{"formula": "Mg-Cu-Ga compound MgCu2Ga", "sg": "P4/mmm, no. 123", "xc": "GGA-PBEsol", "V/N [A^3/atom]": 13.8}
{"formula": "TiRhNi2", "sg": "I4/mmm", "case": "at 4.5 GPa", "xc": "LDA", "V/N [A^3/atom]": 11.7}